{"compound": "a-InZnO (In:Zn = 2:1)", "system": "O atom (neighbours Zn at 2.02 Å (which has 4 O), In at 2.09 Å (6 O), Zn at 2.09 Å (5 O), In at 2.16 Å (5 O); 2.66 Å from the defect) at interstitial H (charge 0; as H on metal; nearest metals Zn at 1.7 Å, In at 2.1 Å, Zn at 3.0 Å, Zn at 3.3 Å and In at 3.4 Å)", "method": "DFT-r2SCAN", "remark": "a learned potential made the glass; the structure isn't a minimum in HSE06; this form is never the stable one in HSE06", "isotropic ¹⁷O hyperfine coupling [MHz]": -14.8, "principal ¹⁷O hyperfine value (smallest in size) [MHz]": -1.2, "principal ¹⁷O hyperfine value (middle in size) [MHz]": -1.5, "principal ¹⁷O hyperfine value (largest in size) [MHz]": -41.8}
{"compound": "a-InZnO (In:Zn = 1:5)", "system": "O atom (neighbours Zn at 1.90 Å (which has 3 O), Zn at 2.04 Å (4 O), Zn at 2.07 Å (4 O), In at 2.25 Å (5 O); 2.16 Å from the defect) at an O vacancy (charge +1; the missing O was bonded to 4 Zn; nearest metals Zn at 1.9 Å, Zn at 1.9 Å, Zn at 2.0 Å, Zn at 2.1 Å and Zn at 3.5 Å)", "method": "DFT-r2SCAN", "remark": "not checked against measurements; a learned potential made the glass; it may ionize in a larger cell; this form is never the stable one in HSE06", "isotropic ¹⁷O hyperfine coupling [MHz]": -43.2, "principal ¹⁷O hyperfine value (smallest in size) [MHz]": -36.2, "principal ¹⁷O hyperfine value (middle in size) [MHz]": -36.5, "principal ¹⁷O hyperfine value (largest in size) [MHz]": -56.8}
{"compound": "amorphous Ga-Zn oxide (Ga:Zn = 1:1)", "system": "O atom (neighbours Ga at 1.87 Å (which has 3 O), Ga at 1.90 Å (5 O), Zn at 1.99 Å (5 O), Zn at 2.44 Å (4 O); 2.66 Å from the defect) at an O vacancy (charge +1; the missing O was bonded to 1 Ga and 2 Zn; nearest metals Ga at 1.5 Å, Zn at 2.1 Å, Zn at 2.2 Å, Ga at 2.9 Å and Ga at 3.2 Å)", "method": "DFT-r2SCAN", "remark": "not checked against measurements; a learned potential made the glass; this form is never the stable one in HSE06", "isotropic ¹⁷O hyperfine coupling [MHz]": -79.0, "principal ¹⁷O hyperfine value (smallest in size) [MHz]": -61.0, "principal ¹⁷O hyperfine value (middle in size) [MHz]": -62.0, "principal ¹⁷O hyperfine value (largest in size) [MHz]": -115}
{"compound": "amorphous InGaZnO4", "system": "O atom (neighbours Ga at 1.84 Å (which has 3 O), Ga at 1.84 Å (4 O), In at 2.27 Å (5 O); 2.92 Å from the defect) at an O vacancy (charge +1; the missing O was bonded to 1 In, 2 Ga and 1 Zn; nearest metals Ga at 2.0 Å, In at 2.4 Å, Ga at 2.5 Å, Ga at 2.8 Å and Zn at 2.9 Å)", "method": "LAK on r²SCAN geometries", "remark": "not checked against measurements; a learned potential made the glass; it may ionize in a larger cell; this form is never the stable one in HSE06", "isotropic ¹⁷O hyperfine coupling [MHz]": -61.9, "principal ¹⁷O hyperfine value (smallest in size) [MHz]": -51.8, "principal ¹⁷O hyperfine value (middle in size) [MHz]": -52.3, "principal ¹⁷O hyperfine value (largest in size) [MHz]": -81.5}
{"compound": "a-GaZnO (Ga:Zn = 1:5)", "system": "O atom (neighbours Ga at 1.84 Å (which has 3 O), Zn at 1.92 Å (3 O), Zn at 1.94 Å (4 O); 2.8 Å from the defect) at an O vacancy (charge +1; the missing O was bonded to 1 Ga and 3 Zn; nearest metals Ga at 1.8 Å, Zn at 2.3 Å, Zn at 2.3 Å, Zn at 2.4 Å and Zn at 3.5 Å)", "method": "LAK on r²SCAN geometries", "remark": "not checked against measurements; a learned potential made the glass; this form is never the stable one in HSE06", "isotropic ¹⁷O hyperfine coupling [MHz]": -52.1, "principal ¹⁷O hyperfine value (smallest in size) [MHz]": -33.5, "principal ¹⁷O hyperfine value (middle in size) [MHz]": -33.8, "principal ¹⁷O hyperfine value (largest in size) [MHz]": -89.2}
{"compound": "a-InGaO (In:Ga = 1:5)", "system": "O atom (neighbours Ga at 1.82 Å (which has 4 O), Ga at 1.85 Å (4 O), In at 2.10 Å (4 O); 2.69 Å from the defect) at an O vacancy holding one H (charge 0; as H on metal; the missing O was bonded to 1 In and 2 Ga; nearest metals Ga at 1.8 Å, In at 2.1 Å, Ga at 2.7 Å, Ga at 3.5 Å and Ga at 3.6 Å)", "method": "DFT-r2SCAN", "remark": "not checked against measurements; a learned potential made the glass; it may ionize in a larger cell; this form is never the stable one in HSE06", "isotropic ¹⁷O hyperfine coupling [MHz]": -117, "principal ¹⁷O hyperfine value (smallest in size) [MHz]": -108, "principal ¹⁷O hyperfine value (middle in size) [MHz]": -109, "principal ¹⁷O hyperfine value (largest in size) [MHz]": -133}
{"compound": "amorphous In-Ga-Zn oxide (In:Ga:Zn = 10:1:1)", "system": "O atom (neighbours Ga at 1.91 Å (which has 4 O), In at 2.12 Å (5 O), In at 2.19 Å (5 O); H at 2.20 Å; 2.2 Å from the defect) at interstitial H (charge 0; as H on metal; nearest metals Zn at 1.7 Å, In at 2.2 Å, In at 2.8 Å, In at 3.0 Å and Ga at 3.2 Å)", "method": "LAK on r²SCAN geometries", "remark": "a learned potential made the glass; the structure isn't a minimum in HSE06; this form is never the stable one in HSE06", "isotropic ¹⁷O hyperfine coupling [MHz]": -59.0, "principal ¹⁷O hyperfine value (smallest in size) [MHz]": -33.0, "principal ¹⁷O hyperfine value (middle in size) [MHz]": -34.0, "principal ¹⁷O hyperfine value (largest in size) [MHz]": -109}
{"compound": "amorphous InGaZnO_x (In/Ga/Zn molar ratio 2/1/1)", "system": "O atom (neighbours Ga at 1.84 Å (which has 4 O), In at 2.11 Å (4 O), In at 2.18 Å (5 O); 3.23 Å from the defect) at an O vacancy (charge +1; the missing O was bonded to 4 In; nearest metals In at 1.9 Å, In at 2.3 Å, In at 2.5 Å, In at 2.7 Å and In at 3.6 Å)", "method": "LAK on r²SCAN geometries", "remark": "not checked against measurements; a learned potential made the glass; this form is never the stable one in HSE06", "isotropic ¹⁷O hyperfine coupling [MHz]": -50.3, "principal ¹⁷O hyperfine value (smallest in size) [MHz]": -41.1, "principal ¹⁷O hyperfine value (middle in size) [MHz]": -41.2, "principal ¹⁷O hyperfine value (largest in size) [MHz]": -68.4}
{"compound": "a-GaZnO (Ga:Zn = 5:1)", "system": "O atom (neighbours Ga at 1.88 Å (which has 4 O), Zn at 2.08 Å (4 O), Ga at 2.10 Å (4 O), Ga at 2.15 Å (6 O); 2.76 Å from the defect) at an O vacancy (charge +1; the missing O was bonded to 3 Ga and 1 Zn; nearest metals Ga at 1.6 Å, Ga at 1.9 Å, Zn at 2.6 Å, Ga at 2.8 Å and Ga at 3.6 Å)", "method": "DFT-r2SCAN", "remark": "not checked against measurements; a learned potential made the glass; this form is never the stable one in HSE06", "isotropic ¹⁷O hyperfine coupling [MHz]": -37.4, "principal ¹⁷O hyperfine value (smallest in size) [MHz]": -27.5, "principal ¹⁷O hyperfine value (middle in size) [MHz]": -27.7, "principal ¹⁷O hyperfine value (largest in size) [MHz]": -56.9}
{"compound": "amorphous InGaZnO_x (In/Ga/Zn molar ratio 1/3/2)", "system": "O atom (neighbours Ga at 1.85 Å (which has 4 O), Ga at 1.87 Å (3 O), In at 2.19 Å (5 O); 2.65 Å from the defect) at an O vacancy (charge +1; the missing O was bonded to 3 In and 1 Ga; nearest metals Ga at 1.8 Å, In at 2.4 Å, In at 2.5 Å, In at 2.6 Å and Zn at 3.0 Å)", "method": "HSE06 on r²SCAN geometries", "remark": "not checked against measurements; a learned potential made the glass; this form is never the stable one in HSE06", "isotropic ¹⁷O hyperfine coupling [MHz]": -66.4, "principal ¹⁷O hyperfine value (smallest in size) [MHz]": -57.3, "principal ¹⁷O hyperfine value (middle in size) [MHz]": -57.5, "principal ¹⁷O hyperfine value (largest in size) [MHz]": -84.4}
{"compound": "amorphous InGaZnO_x (In/Ga/Zn molar ratio 1/3/6)", "system": "O atom (neighbours Zn at 1.91 Å (which has 3 O), Zn at 1.93 Å (4 O), Zn at 2.00 Å (4 O), Zn at 2.01 Å (3 O); 3.84 Å from the defect) at an O vacancy holding one H (charge 0; as H on metal; the missing O was bonded to 1 Ga and 3 Zn; nearest metals Zn at 1.8 Å, Ga at 1.9 Å, Zn at 2.2 Å, Zn at 2.7 Å and Zn at 3.5 Å)", "method": "HSE06 on r²SCAN geometries", "remark": "not checked against measurements; a learned potential made the glass; it may ionize in a larger cell; this form is never the stable one in HSE06", "isotropic ¹⁷O hyperfine coupling [MHz]": -97.0, "principal ¹⁷O hyperfine value (smallest in size) [MHz]": -84.0, "principal ¹⁷O hyperfine value (middle in size) [MHz]": -84.0, "principal ¹⁷O hyperfine value (largest in size) [MHz]": -122}
{"compound": "amorphous In-Ga-Zn oxide (In:Ga:Zn = 1:4:1)", "system": "O atom (neighbours Ga at 1.87 Å (which has 4 O), Zn at 1.92 Å (3 O), Ga at 2.08 Å (5 O), Zn at 2.36 Å (4 O); 3.15 Å from the defect) at an O vacancy holding one H (charge 0; as H on metal; the missing O was bonded to 2 Ga and 1 Zn; nearest metals Ga at 1.7 Å, Ga at 2.0 Å, Zn at 2.2 Å, Ga at 3.3 Å and Ga at 3.3 Å)", "method": "HSE06 on r²SCAN geometries", "remark": "not checked against measurements; a learned potential made the glass; it may ionize in a larger cell; this form is never the stable one in HSE06", "isotropic ¹⁷O hyperfine coupling [MHz]": -76.0, "principal ¹⁷O hyperfine value (smallest in size) [MHz]": -67.3, "principal ¹⁷O hyperfine value (middle in size) [MHz]": -67.7, "principal ¹⁷O hyperfine value (largest in size) [MHz]": -93.1}
{"compound": "Ga2O3 (amorphous)", "system": "O atom (neighbours Ga at 1.82 Å (which has 4 O), Ga at 1.86 Å (5 O), Ga at 2.29 Å (5 O); 2.46 Å from the defect) at an O vacancy (charge +1; the missing O was bonded to 3 Ga; nearest metals Ga at 1.7 Å, Ga at 2.0 Å, Ga at 2.8 Å, Ga at 3.1 Å and Ga at 3.4 Å)", "method": "LAK on r²SCAN geometries", "remark": "not checked against measurements; a learned potential made the glass; it may ionize in a larger cell; this form is never the stable one in HSE06", "isotropic ¹⁷O hyperfine coupling [MHz]": -73.4, "principal ¹⁷O hyperfine value (smallest in size) [MHz]": -65.9, "principal ¹⁷O hyperfine value (middle in size) [MHz]": -66.4, "principal ¹⁷O hyperfine value (largest in size) [MHz]": -87.8}
{"compound": "amorphous InGaZnO_x (In/Ga/Zn molar ratio 1/2/1)", "system": "O atom (neighbours Ga at 1.86 Å (which has 3 O), Ga at 2.01 Å (5 O), In at 2.14 Å (6 O), Zn at 2.21 Å (5 O); 3.04 Å from the defect) at an O vacancy (charge +1; the missing O was bonded to 1 In, 2 Ga and 1 Zn; nearest metals Ga at 1.8 Å, In at 2.4 Å, Ga at 2.4 Å, Zn at 2.4 Å and Ga at 3.5 Å)", "method": "HSE06 on r²SCAN geometries", "remark": "not checked against measurements; a learned potential made the glass; this form is never the stable one in HSE06", "isotropic ¹⁷O hyperfine coupling [MHz]": -42.8, "principal ¹⁷O hyperfine value (smallest in size) [MHz]": -31.5, "principal ¹⁷O hyperfine value (middle in size) [MHz]": -31.7, "principal ¹⁷O hyperfine value (largest in size) [MHz]": -65.1}
{"compound": "amorphous In-Ga-Zn oxide (In:Ga:Zn = 1:1:4)", "system": "O atom (neighbours Ga at 1.84 Å (which has 4 O), Zn at 1.91 Å (4 O), Zn at 1.98 Å (4 O); 2.44 Å from the defect) at interstitial H (charge 0; as H on metal; nearest metals Zn at 1.7 Å, Zn at 1.8 Å, Ga at 3.1 Å, Ga at 3.2 Å and Zn at 3.7 Å)", "method": "HSE06 on r²SCAN geometries", "remark": "a learned potential made the glass; the structure isn't a minimum in HSE06; this form is never the stable one in HSE06", "isotropic ¹⁷O hyperfine coupling [MHz]": -33.9, "principal ¹⁷O hyperfine value (smallest in size) [MHz]": -15.8, "principal ¹⁷O hyperfine value (middle in size) [MHz]": -16.0, "principal ¹⁷O hyperfine value (largest in size) [MHz]": -70.0}
{"compound": "amorphous InGaZnO_x (In/Ga/Zn molar ratio 4/1/1)", "system": "O atom (neighbours In at 2.12 Å (which has 5 O), In at 2.17 Å (6 O), In at 2.23 Å (5 O), In at 2.24 Å (6 O); 2.74 Å from the defect) at an O vacancy (charge +1; the missing O was bonded to 4 In; nearest metals In at 2.2 Å, In at 2.2 Å, In at 2.3 Å, In at 2.7 Å and In at 3.8 Å)", "method": "LAK on r²SCAN geometries", "remark": "not checked against measurements; a learned potential made the glass; it may ionize in a larger cell; this form is never the stable one in HSE06", "isotropic ¹⁷O hyperfine coupling [MHz]": -87.0, "principal ¹⁷O hyperfine value (smallest in size) [MHz]": -77.0, "principal ¹⁷O hyperfine value (middle in size) [MHz]": -78.0, "principal ¹⁷O hyperfine value (largest in size) [MHz]": -107}
{"compound": "a-GaZnO (Ga:Zn = 1:2)", "system": "O atom (neighbours Ga at 1.81 Å (which has 4 O), Ga at 1.88 Å (3 O), Zn at 1.93 Å (4 O); 2.65 Å from the defect) at an O vacancy (charge +1; the missing O was bonded to 2 Ga and 2 Zn; nearest metals Ga at 1.7 Å, Zn at 2.4 Å, Zn at 2.7 Å, Ga at 2.9 Å and Zn at 3.3 Å)", "method": "HSE06 on r²SCAN geometries", "remark": "not checked against measurements; a learned potential made the glass; it may ionize in a larger cell; this form is never the stable one in HSE06", "isotropic ¹⁷O hyperfine coupling [MHz]": -79.0, "principal ¹⁷O hyperfine value (smallest in size) [MHz]": -67.0, "principal ¹⁷O hyperfine value (middle in size) [MHz]": -67.0, "principal ¹⁷O hyperfine value (largest in size) [MHz]": -103}
{"compound": "amorphous In-Ga-Zn oxide (In:Ga:Zn = 4:2:3)", "system": "O atom (neighbours In at 2.12 Å (which has 6 O), In at 2.14 Å (6 O), In at 2.18 Å (6 O); 2.84 Å from the defect) at an O vacancy (charge +1; the missing O was bonded to 2 In and 1 Ga; nearest metals Ga at 1.7 Å, In at 2.0 Å, In at 2.1 Å, In at 3.1 Å and Ga at 3.2 Å)", "method": "HSE06 on r²SCAN geometries", "remark": "not checked against measurements; a learned potential made the glass; this form is never the stable one in HSE06", "isotropic ¹⁷O hyperfine coupling [MHz]": -46.8, "principal ¹⁷O hyperfine value (smallest in size) [MHz]": -37.5, "principal ¹⁷O hyperfine value (middle in size) [MHz]": -38.2, "principal ¹⁷O hyperfine value (largest in size) [MHz]": -64.9}
{"compound": "amorphous InGaZnO_x (In/Ga/Zn molar ratio 3/2/1)", "system": "O atom (neighbours Ga at 1.83 Å (which has 2 O), Ga at 1.87 Å (4 O), Ga at 1.90 Å (5 O); 2.84 Å from the defect) at an O vacancy holding one H (charge 0; as H on metal; the missing O was bonded to 2 In and 1 Ga; nearest metals Ga at 1.9 Å, In at 2.0 Å, In at 2.3 Å, Ga at 3.3 Å and Zn at 3.4 Å)", "method": "LAK on r²SCAN geometries", "remark": "not checked against measurements; a learned potential made the glass; it may ionize in a larger cell; this form is never the stable one in HSE06", "isotropic ¹⁷O hyperfine coupling [MHz]": -63.5, "principal ¹⁷O hyperfine value (smallest in size) [MHz]": -50.3, "principal ¹⁷O hyperfine value (middle in size) [MHz]": -50.7, "principal ¹⁷O hyperfine value (largest in size) [MHz]": -89.5}
{"compound": "amorphous InGaZnO_x (In/Ga/Zn molar ratio 3/1/1)", "system": "O atom (neighbours In at 2.01 Å (which has 5 O), In at 2.04 Å (3 O), In at 2.11 Å (6 O); 2.74 Å from the defect) at an O vacancy holding one H (charge 0; as H on metal; the missing O was bonded to 4 In; nearest metals In at 2.1 Å, In at 2.1 Å, In at 2.6 Å, In at 2.6 Å and In at 2.9 Å)", "method": "LAK on r²SCAN geometries", "remark": "not checked against measurements; a learned potential made the glass; it may ionize in a larger cell; this form is never the stable one in HSE06", "isotropic ¹⁷O hyperfine coupling [MHz]": -28.3, "principal ¹⁷O hyperfine value (smallest in size) [MHz]": -15.9, "principal ¹⁷O hyperfine value (middle in size) [MHz]": -16.1, "principal ¹⁷O hyperfine value (largest in size) [MHz]": -52.9}
{"compound": "amorphous InGaZnO_x (In/Ga/Zn molar ratio 1/1/2)", "system": "O atom (neighbours Zn at 1.81 Å (which has 3 O), Zn at 1.97 Å (4 O), In at 2.08 Å (4 O); 3.97 Å from the defect) at an O vacancy holding one H (charge 0; as H on metal; the missing O was bonded to 3 In and 1 Zn; nearest metals Zn at 1.9 Å, In at 2.2 Å, In at 2.8 Å, In at 3.4 Å and Zn at 3.8 Å)", "method": "DFT-r2SCAN", "remark": "not checked against measurements; a learned potential made the glass; this form is never the stable one in HSE06", "isotropic ¹⁷O hyperfine coupling [MHz]": -50.5, "principal ¹⁷O hyperfine value (smallest in size) [MHz]": -28.3, "principal ¹⁷O hyperfine value (middle in size) [MHz]": -28.6, "principal ¹⁷O hyperfine value (largest in size) [MHz]": -94.4}
{"compound": "a-InZnO (In:Zn = 1:1)", "system": "O atom (neighbours Zn at 1.95 Å (which has 4 O), Zn at 2.01 Å (4 O), In at 2.23 Å (4 O), In at 2.30 Å (7 O); 2.72 Å from the defect) at an O vacancy (charge +1; the missing O was bonded to 1 In and 3 Zn; nearest metals In at 1.7 Å, Zn at 2.2 Å, Zn at 2.4 Å, Zn at 2.9 Å and Zn at 3.3 Å)", "method": "DFT-r2SCAN", "remark": "not checked against measurements; a learned potential made the glass; it may ionize in a larger cell; this form is never the stable one in HSE06", "isotropic ¹⁷O hyperfine coupling [MHz]": -43.5, "principal ¹⁷O hyperfine value (smallest in size) [MHz]": -32.7, "principal ¹⁷O hyperfine value (middle in size) [MHz]": -32.9, "principal ¹⁷O hyperfine value (largest in size) [MHz]": -64.9}